Simulation summary

formula & symmetry & case & functional & remark & theoretical band gap [eV] \\
\hline
(100) Pt$_5$Au$_4$ surface & I4/mmm & t$_{film}$ = 8.5 Å & vdW-DF3-opt2 & - & 0.00 \\
Ba3CaTe2Se2 & Cmmm & - & r2SCAN meta-GGA & - & 2.05 \\
(110) Nb$_3$V surface & Fm$\bar{3}$m & t$_{film}$ = 4.5 Å & HLE17 & - & 0.00 \\
TaSn$_3$S$_2$Se$_6$ & P2/m & - & HSE06+D3(BJ) & - & 0.00 \\
NbAsO$_5$ & P4/n & - & HSE06 hybrid DFT & - & 5.16 \\
(101) V$_5$Pt$_4$Ni surface & P4/mmm & t$_{film}$ = 7.9 Å & HSE06 hybrid DFT & - & 0.00 \\
(11$\bar{2}$0) La$_2$Sc$_3$ surface & R$\bar{3}$m & t$_{film}$ = 3.4 Å & HSEsol & - & 0.00 \\
(110) TaIr$_4$Al$_5$ surface & P4/mmm & t$_{film}$ = 8.3 Å & GGA-PBEsol & - & 0.00 \\
BeTl2GeTe4 & I-42m & (001) surface, 6.5 Å film & GGA-PBEsol & doubtful: the gap is so narrow that the bands may be crossed or inverted & 0.09 \\
CaTlI$_3$ & P2$_1$/m & ultrathin sheet, 4-layer slab & rVV10 & - & 2.94 \\
InSb$_3$STe$_5$ & Cm & ultrathin sheet, 2-layer slab & r2SCAN+D3(BJ) & - & 0.50 \\
(001) Pd$_4$Al surface & P2$_1$3 & t$_{film}$ = 13.2 Å & r2SCAN meta-GGA & - & 0.00 \\
Pb2HgS3 & C2/m & - & r2SCAN meta-GGA & - & 0.68 \\
MgScNi & P4/mmm & (110) surface, 6.7 Å film & HSEsol & - & 0.00 \\
Ba$_2$Ag$_2$Sn & - & (010)-oriented slab, about 13 Å thick, orientation given in the ordered crystal's axes, with zinc in place of the outermost silver & HSE06 hybrid DFT & - & 0.00 \\
InSnBi & P3m1 & (11-20) surface, 8.5 Å film & TM & - & 0.00 \\